DFT results

Compound; Case; Method; Remark; Result
a-InGaZnO4 (cooling rate 270 K/ps); "O atom (bonded to 2 In and 1 Ga; 3.09 Å from the defect) at an O vacancy holding one H (charge -1; as H on metal; the missing O was bonded to 2 In and 2 Zn; nearest metals Zn at 1.8 Å, In at 2.1 Å, Zn at 2.1 Å, In at 2.4 Å and Ga at 3.3 Å)"; LAK on r²SCAN geometries; "such values missed their lab check; a learned potential made the glass; it may ionize in a larger cell; metals trap two of the electrons, and in HSE06 such forms are almost never as stable as charge +1"; ¹⁷O QCC (C_Q) 4.41 MHz
amorphous multicomponent oxide with In, Ga and Zn cations in a mole ratio of 3:1:2; "O atom (bonded to 2 In and 2 Zn; 3.29 Å from the defect) at interstitial H (charge -1; as a hydroxyl; nearest metals Zn at 2.4 Å, Zn at 2.4 Å, Zn at 2.5 Å, In at 2.8 Å and In at 2.9 Å)"; HSE06 on r²SCAN geometries; "such values missed their lab check; a learned potential made the glass; metals trap two of the electrons, and in HSE06 such forms are almost never as stable as charge +1"; ¹⁷O QCC (C_Q) -0.90 MHz
amorphous Ga-Zn oxide (Ga:Zn = 5:1); "O atom (bonded to 3 Ga; 3.41 Å from the defect) at interstitial H (charge -1; as H on metal; nearest metals Ga at 1.6 Å, Ga at 2.4 Å, Ga at 2.9 Å, Ga at 3.0 Å and Zn at 3.1 Å)"; LAK on r²SCAN geometries; "such values missed their lab check; a learned potential made the glass; usually not the lowest form at this charge"; ¹⁷O QCC (C_Q) 6.01 MHz
amorphous In-Ga oxide (In:Ga = 2:1); O atom (bonded to 2 In and 1 Ga at 1.85 to 2.22 Å), defect-free, quenched sample 2; r²SCAN with semicore states; "such values missed their lab check; a learned potential made the glass"; ¹⁷O QCC (C_Q) 5.79 MHz
amorphous Ga-Zn-O with Ga:Zn = 1:5; "O atom (bonded to 4 Zn; 3.00 Å from the defect) at an O vacancy (charge 0; the missing O was bonded to 4 Zn; nearest metals Zn at 1.5 Å, Zn at 1.7 Å, Zn at 2.0 Å, Zn at 2.1 Å and Zn at 2.8 Å)"; r2SCAN; "such values missed their lab check; a learned potential made the glass"; "¹⁷O QCC (C_Q) 2.37 MHz; electric-field-gradient (EFG) asymmetry η 0.17"
amorphous multicomponent oxide with In, Ga and Zn cations in a mole ratio of 2:1:1; O atom (bonded to 1 In and 3 Zn at 1.91 to 2.19 Å), sample 7, generated by quenching, no defect introduced; r²SCAN with semicore states; "such values missed their lab check; a learned potential made the glass"; ¹⁷O QCC (C_Q) 3.29 MHz
amorphous In2O3; "O atom (bonded to 3 In; 3.78 Å from the defect) at interstitial H (charge +1; as a hydroxyl; nearest metals In at 2.6 Å, In at 2.8 Å, In at 2.9 Å, In at 3.2 Å and In at 3.3 Å)"; HSE06 on r²SCAN geometries; "such values missed their lab check; a learned potential made the glass"; ¹⁷O QCC (C_Q) 5.49 MHz
amorphous multicomponent oxide with In, Ga and Zn cations in a mole ratio of 2:1:3; "O atom (bonded to 1 Ga and 3 Zn; 2.99 Å from the defect) at an O vacancy (charge 0; the missing O was bonded to 1 In, 1 Ga and 2 Zn; nearest metals Ga at 1.7 Å, In at 1.9 Å, Zn at 2.0 Å, Zn at 2.6 Å and Ga at 2.8 Å)"; r2SCAN; "such values missed their lab check; a learned potential made the glass; it may ionize in a larger cell; the sign means little, as η is near 1"; "¹⁷O QCC (C_Q) 1.78 MHz; electric-field-gradient (EFG) asymmetry η 0.96"